Computed values

With r2SCAN, we obtain for YSc4Zn5 (P4/mmm) a permittivity at 633 nm (ε1) of 1.9 and a permittivity at 633 nm (ε2) of 17.
Calculations on C<sub>10</sub>H<sub>12</sub>Br<sub>10</sub>S<sub>8</sub> (No. 2) with r2SCAN+rVV10 yield an electron mass (at 24° from c) of 0.35 m_e and an electron mass (at 23° from a) of 47 m_e.